Within r2SCAN meta-GGA, an In atom (bonded to 7 O; to 6 O without the defect; 3.10 Å from the defect) at an O vacancy holding two H (charge +2; as one H on metal and a hydroxyl; the missing O was bonded to 1 In and 3 Zn; nearest metals Zn at 1.9 Å, Zn at 2.0 Å, In at 2.2 Å, Zn at 2.2 Å and Zn at 2.8 Å) in amorphous indium zinc oxide with an atomic In:Zn ratio of 1:2 (remark: not checked against measurements; a learned potential made the glass; without the cell's charged background, about 0.2 eV higher per unit of positive charge; with the core hole its sign may differ) is found to have an initial-state In 1s binding-energy shift (relative to its element's mean in the defect-free film) of -0.06 eV and an initial-state In 1s binding-energy shift (relative to the same atom without the defect) of 0.20 eV.
N on O's site in HfO2 (space group Pca21) (on the O site with 3 Hf neighbours at a mean 2.10 Å, net spin 1 μB at charge +2 and 0 μB at charge +1, in a metastable form at charge +1) was studied in HISS (remark: this method missed its lab check), where its transition level above valence band (+2/+1) equals 2.73 eV and its transition level below conduction band (+2/+1) equals 4.24 eV.
solid Cr(C6H5F)(CO)3 (C6H5F has SMILES Fc1ccccc1) (molecular solid, P21/c, 4 f.u. per primitive cell) was studied in rev-vdW-DF2 (remark: this method missed its lab check on differences between like compounds; probably too high, as the crystal has no thermal expansion or disorder), where its sublimation entropy at 298 K and 1 bar equals 212 J/(mol K).
A neutral Bi atom on As's site in clean GaAs(001)-(2×4)β2 (cell cross-section 2.55 nm² parallel to the surface) was studied in r2SCAN+rVV10, where its mean length of the Bi atom's bonds to the host (in the top atomic layer) equals 2.75 Å, its mean length of the Bi atom's bonds to the host (in the third atomic layer (a fourfold site)) equals 2.72 Å, its mean length of the Bi atom's bonds to the host (in the third atomic layer (a threefold site next to one anion)) equals 2.75 Å, its mean length of the Bi atom's bonds to the host (in the fifth atomic layer) equals 2.67 Å and its mean length of the Bi atom's bonds to the host (in the seventh atomic layer) equals 2.65 Å.